Computed values

W4S3Se5 (Pm), -1.6% biaxial strain in the (001) plane by DFT (LDA) → calculated band gap 0.9 eV
Hf3PN (Cmcm, No. 63) by SevenNet-l3i5 (machine-learned potential) → isotropic shear modulus μ (Hill approximation) 64.05 GPa, isotropic Young's modulus in the Voigt–Reuss–Hill (VRH) scheme 169.4 GPa, VRH Poisson's ratio 0.322, isotropic aggregate VP 4.423 km/s, polycrystalline transverse sound velocity 2.264 km/s, elastic Debye temperature θD 303.3 K